We ran HISS+SOC on Ta$_{2}$Y$_{3}$La$_{2}$O$_{12}$ (C2/m) (remark: doubtful: it includes the strain energy of another functional's geometry) and found that its energy of mixing ΔE$_{mix}$ (reference states: La$_{5}$Ta$_{2}$O$_{12}$ and Y$_{5}$Ta$_{2}$O$_{12}$, both in space group C2/m) is 27.33 meV/atom.